First-principles data

ordered NiGe$_{0.375}$Si$_{0.625}$ [Cm, monoclinic], under uniaxial strain of -0.8% in the [010] direction by GGA-PBEsol → unit-cell edge length a 11.26 Å, lattice constant b 6.670 Å, cell length c 5.236 Å, ρ 6.991 g/cm3, average nearest-neighbor distance ⟨d$_{NN}$⟩ 2.286 Å, d$_{min}$(Si–first shell) 2.262 Å